{"formula": "MgO", "case": "magnesium-site gold (Au(Mg)), charge -1, no free-carrier scattering, 1e20 defects/cm³", "xc": "PBEsol (partly with r2SCAN force constants) + T-matrix and Boltzmann transport", "remark": "the same calculation in r2SCAN missed its lab check on dopants that give free carriers; the defect's scattering is probably a little low", "defect contribution to the mean phonon scattering rate at 2 THz [ns⁻¹]": 56, "defect contribution to the mean phonon scattering rate at 3 THz [ns⁻¹]": 14, "defect contribution to the mean phonon scattering rate at 4 THz [ns⁻¹]": 23, "defect contribution to the mean phonon scattering rate at 6 THz [ns⁻¹]": 60, "defect contribution to the mean phonon scattering rate at 8 THz [ns⁻¹]": 130, "defect contribution to the mean phonon scattering rate at 12 THz [ns⁻¹]": 190}